DFT results

IrPdCoNiSi$_2$ (No. 25)
functional: HSE06 hybrid DFT
density of states N(E) averaged over approximately E$_F$ ± 0.4 eV: 0.432 states/eV per atom
mixing energy relative to IrPdNi$_2$Si$_2$ and IrPdCo$_2$Si$_2$ in the P4mm structure: 110.4 meV/atom

Sr$_2$Ir$_2$InSi (No. 99), point defect Ba$_{\mathrm{Sr}}$ (9-fold site), 1/8 substitution
functional: BEEF-vdW
density of states N(E) averaged over approximately E$_F$ ± 0.4 eV: 0.494 states/eV per atom

NbNiSi (Pnma)
functional: TM
density of states N(E) averaged over approximately E$_F$ ± 0.4 eV: 0.617 states/eV per atom

La$_2$Au$_7$Al$_3$ (No. 10)
functional: HSE06 hybrid DFT
density of states N(E) averaged over approximately E$_F$ ± 0.4 eV: 0.379 states/eV per atom

Sc6Si2Te3Se (P-1), neutral Sc-on-Si antisite, 36-atom cell
functional: r2SCAN meta-GGA
density of states N(E) averaged over approximately E$_F$ ± 0.4 eV: 0.503 states/eV per atom

PdCuP2O7 (C2), neutral Kr interstitial, 33-atom cell
functional: r2SCAN meta-GGA
remark: not the ground state
density of states N(E) averaged over approximately E$_F$ ± 0.4 eV: 0.151 states/eV per atom
spin polarization around the Fermi energy: -28.49 %
total magnetization of the cell: 2.984 μB
highest spin magnetic moment among all atomic sites: 0.726 μB

Ni$_7$Sn$_8$ (No. 10), neutral point defect Sn$_{\mathrm{i}}$, 30-atom supercell
functional: SOGGA
density of states N(E) averaged over approximately E$_F$ ± 0.4 eV: 0.388 states/eV per atom

hexagonal Pd2Ge (P-62m), Al substituting for Pd (4-fold site), 8.33% Al
functional: r2SCAN+SOC
density of states N(E) averaged over approximately E$_F$ ± 0.4 eV: 0.272 states/eV per atom